Computed values

According to HISS + one-dimensional multiphonon theory with HSE06 coupling, nitrogen substituting for oxygen in baddeleyite-type HfO₂ (at the O site with 3 Hf neighbors (average distance 2.08 Å), spin moment 1 μB in the +2 charge state and 0 μB in the +1 charge state, with the +2 charge state in a metastable structure) (remark: one charge is never the lowest (negative U); the host also self-traps holes; such values missed their lab check badly, and real capture can be far faster) has a hole capture cross-section σp at 300 K via direct multiphonon emission, defect charge q = +1 before capture of 1.7e-18 cm².